Within GGA-PBEsol, the band of the Si-O stretch of O bonded to Hf and Si (mixed with the bend of OH bonded to Hf and Si; one mode per cell) at the reacting site after the step O-HfCl2(OH)* + H2O → O-HfCl(OH)2* + HCl (earlier: HfCl4 binds at O-H and loses Cl as HCl, then H2O replaces the grafted group's Cl with OH, releasing HCl) on (101) surface of α-cristobalite SiO2 with 4.9 Q³ silanols/nm² (1.6 nm² supercell) (remark: not checked against measurements; the product may have lower forms; rough, from few k-points) is found to have a sum of the two in-plane components of the infrared intensity per cell of 400 km/mol.
Within rev-vdW-DF2, the band of the antisymmetric C-H stretch of CH3 bonded to C (2 modes per cell) at the reacting site after the step N-H* + Si(nPr)(OMe)3 → N-Si(nPr)(OMe)2* + MeOH on β-Si3N4(0001) with 6.0 NH2/nm² and 6.0 NH/nm² (1.5 nm² supercell) (remark: not checked against measurements; the product may have lower forms) is found to have an IIR per cell (E ⊥ surface) of 35 km/mol.
The band of the skeletal bend at B bonded to two Cl and Si (mixed with the skeletal bend at Si bonded to B and three Si; motion of the slab's own bonds; one mode per cell) at the reacting site after the step BCl3(g) → BCl2* + Cl* (at the two atoms of one dimer (bare Si and bare Si)) on otherwise H-passivated Si(001)-(2×1) surface (2.4 nm² supercell) was studied in GGA-PBEsol (remark: not checked against measurements; the product may have lower forms), where its IIR per cell (E ⊥ surface) equals 0.5 km/mol.
Within GGA-PBEsol, the band of the O-C stretch of CH bonded to two C and O (mixed with the C-C stretch of CH3 bonded to C; one mode per cell) at the reacting site after the step O-AlMe(OiPr)* + H2O → O-Al(OH)(OiPr)* + CH4 (earlier: AlMe2(OiPr) monomer binds at O-H and loses Me as CH4) on a-InGaZnO4 (6.9 OH/nm²) (1.2 nm² supercell) (remark: not checked against measurements; one small patch, and a learned potential made the glass; the product may have lower forms) is found to have an IIR per cell (E ⊥ surface) of 22 km/mol.